Calculated properties

compound; method; interfacial separation [Å]
Cu(111)/rock salt-type NaF(001) stack; r²SCAN+rVV10; 2.64